| formula | space group | theory | density of electronic states g(E) within roughly 0.2 eV on either side of the Fermi level [states/eV per atom] | mean Fermi speed [10⁵ m/s] |
|---|---|---|---|---|
| B2 AlRh | Pm-3m | vdW-DF-cx | 0.319 | 5.195 |